Formula  Symmetry  System  Method  Electronic density of states near the Fermi level (within about 0.4 eV) [states/eV per atom]
orthorhombic intermetallic VWRhPt  Pmmm  Cu incorporated on the Pt sublattice (Cu_Pt), 1 in 8  MS-PBEl  0.621